First-principles data

With rev-vdW-DF2//r²SCAN+rVV10, we obtain for Si(100)-(2×1), with one H on each dimer atom, after replacing 6.8 H per nm² by F (1.18 nm² cell) (remark: r2SCAN+rVV10 missed its lab check on level shifts) a ΔE_vac vs. the unmodified surface (referenced to the potential deep in the slab) of 1.56 eV.